DFT-LDA run on HgHI (P1), sheet, 1 layer finished: electron effective mass = 0.49 electron masses
HISS run on monoclinic Hf₂SnS₅Se (Cm), 2D form, 1 ML finished: computed smallest direct gap = 2.527 eV
GGA-PBEsol run on orthorhombic Ca₂MgTe₂S (Immm) finished: volume = 27 Å³ per atom
r2SCAN meta-GGA run on tetragonal Ta₂WAl(110) slab (P4/mmm), 7.0 Å slab finished: surface energy = 2.4 J/m²